Li4SrN2 (I41/amd): calculated and measured properties

Lattice constant a: calculated: PBEsol 3.783 Å | expt.: 3.822 Å
Lattice constant c: calculated: PBEsol 26.68 Å | expt.: 27.042 Å